Simulation summary

tetragonal Al2Au (I4/mcm, no. 140), +2.25% biaxial strain parallel to (110), zero out-of-plane strain by DFT (PBEsol) -> mean distance to the nearest neighbour 2.700 Å, shortest distance from Au to its first shell of neighbours 2.731 Å, longest distance from Au to its first shell of neighbours 2.764 Å
GaS, free-standing 2D crystal by DFT (PBE) -> mean distance to the nearest neighbour 2.375 Å, height between the outermost atoms 5.143 Å, lattice constant a 3.644 Å, lattice constant b 21.79 Å, mean distance from the S site to its 3 nearest neighbours 2.381 Å
tetragonal PbHfO3 (P4mm, no. 99), under uniaxial strain of +1.6% in the [001] direction, other dimensions fixed by DFT (PBEsol) -> mean distance to the nearest neighbour 2.132 Å, shortest distance from O to its first shell of neighbours 1.977 Å, longest distance from O to its first shell of neighbours 2.269 Å
orthorhombic Ga2Al2P3As (Amm2, no. 38), under +3.6% shear between [001] and [010] by DFT (PBEsol) -> mean distance to the nearest neighbour 2.364 Å, shortest distance from As to its first shell of neighbours 2.415 Å, longest distance from As to its first shell of neighbours 2.447 Å